Computed values

RPBE//r2SCAN+rVV10 gives the reaction BCl3(g) + H* → BCl2* + HCl(g) (exchange with a surface group; the two bonds swap partners) at a surface Si atom on H-covered Si(111) (1.15 nm² cell) (remark: not checked against measurements) a binding energy of the reactant to the surface (negative if bound) of 0.10 eV, a final-state energy with the by-product desorbed, referenced to the isolated reactants of 0.93 eV, a reaction energy ΔEr before product desorption, referenced to the separated reactants of 1.00 eV and a desorption energy of the gas-phase product of -0.06 eV.
HSE06-D3(BJ)//r2SCAN+rVV10 gives the reaction O-SiH(NMe2)2* + NH2 → O-Si(NMe2)2* + NH3 (hydrogen abstraction by a radical; following O-H* + SiH(NMe2)3 → O-SiH(NMe2)2* + HNMe2; the grafted Si is bonded to one O of the surface) on α-cristobalite SiO₂(101) slab with 4.9 single Si–OH groups per square nanometer of surface (in-plane supercell area of 1.63 nm²) (remark: not checked against measurements; no other adsorption site was searched) a binding energy of the reactant to the surface (negative if bound) of -0.33 eV.
RPBE//r2SCAN+rVV10 predicts that the etch step (*Ge)2(*GeCl)SiCl + HCl(g) → (*Ge)(*GeCl)SiCl2 + *GeH (HCl breaking the Si-Ge back bond) on Cl-terminated Si₀.₅Ge₀.₅(100)-(2×1) with one Cl per dimer atom (central Si with r(Si–Cl) = 2.04 Å and r(Si–Ge) = 2.38, 2.39, 2.46 Å before reaction, scissile bond 2.38 Å, A_cell = 1.22 nm²) (remark: not checked against measurements; one random arrangement of the alloy) has an adsorption energy ΔE_ads of the unreacted species (more negative = more strongly bound) of 0.06 eV, a reaction energy from separated reactants to product of 1.08 eV and a product energy relative to the separated reactants at the best site found of 0.83 eV.